Calculated properties

Task: estimate the PBE0@PBE result for the (11-20) facet of rhombohedral Br3CsGe (film thickness 16.0 Å).
Answer: conduction band minimum below the vacuum level 2.9 eV